Simulation summary

DFT-PBEsol predicts that Al₂Co₂GaSi (Imma) has a formation enthalpy of -0.42 eV per atom.

DFT-PBEsol predicts that MgPt (P4/mmm) has a volume per atom of 15.3 Å³/atom.